Calculated properties

[PBEsol] InGaAl3As5 (space group Imm2), (100) surface, 8.1 Å film: calculated lowest direct bandgap = 1.216 eV
[HSE06@PBE] cristobalite-type BAsO4 (space group I-4), (100) surface, 9.0 Å film: calculated lowest direct bandgap = 5.000 eV